Computed values

Within AM05, RbIBr6 [R-3m] (remark: doubtful) is found to have a CBM effective mass of 0.15 m_e.
LaLuAl2O6 [P-3m1] (at 15 GPa) was studied in DD-RSH-CAM, where its calculated minimum direct band gap equals 7.281 eV.
BiCu$_{3}$InNi [P3m1, No. 156] was studied in PET-OMat-S (machine-learned potential) (remark: doubtful: it relaxed to a cell whose proportions differ from the given one's by over 8%; without LO-TO splitting), where its maximum zone-center phonon frequency (no LO-TO splitting) equals 203 1/cm.
Within PBE0@PBE, F$_{2}$OSn$_{2}$ [P4$_{2}$/nmc, No. 137] is found to have a calculated minimum direct band gap of 3.724 eV.
Within DFT (r2SCAN), Co$_{2}$Si$_{3}$ [P-4c2, No. 116] is found to have a lattice parameter a of 5.344 Å, a lattice parameter c of 8.319 Å, a mass per unit volume of 5.652 g cm⁻³ and a mean nearest-neighbour distance of 2.223 Å.
As$_{5}$Ga$_{3}$In$_{5}$Sb$_{3}$ [R3m, No. 160] (ε$_{biax}$ = -2.4% in the (0001) plane) was studied in DFT (PBEsol), where its E$_{strain}$ equals 11.16 meV per atom and its average in-plane stress (tensile positive) equals -2.617 GPa.
Within PET-OMat-S (machine-learned potential), Co$_{2}$MnPt [Pmmm, No. 47] (remark: not the ground state) is found to have a cell volume per atom of 11.9 Å3/atom.
Within r²SCAN+D3(BJ), PtSSe$_{3}$Zr [Pm, No. 6] is found to have a formation energy per atom of -0.97 eV per atom.
AsBaO$_{6}$V [P-31m, No. 162] was studied in hybrid DFT (HSE06), where its energy relative to the ordered P312 structure equals -20.47 meV per atom.
Within PET-OMAD-S (machine-learned potential), half-Heusler HfPbPt [F-43m, No. 216] is found to have a Voigt–Reuss–Hill shear modulus of 52.25 GPa, a Hill-averaged Young's modulus of 138.4 GPa, an elastic constant C$_{11}$ of 189.7 GPa, an elastic constant C$_{12}$ of 101.9 GPa, an elastic constant C$_{44}$ of 58.70 GPa and a Poisson's ratio ν$_{H}$ in the Hill approximation of 0.324.
Within DFT (r2SCAN), Pb$_{3}$SeTe$_{2}$ [P-3m1, No. 164] is found to have a Voigt–Reuss–Hill shear modulus of 27.05 GPa, a Hill-averaged Young's modulus of 67.62 GPa, a Poisson's ratio ν$_{H}$ in the Hill approximation of 0.250, a longitudinal wave speed c$_{L}$ in a polycrystal of 3.181 km s⁻¹ and a polycrystalline transverse sound velocity of 1.836 km s⁻¹.
Within DFT (r2SCAN), Ru$_{3}$V [Pm-3m, No. 221] is found to have a cell volume per atom of 13.4 Å3/atom.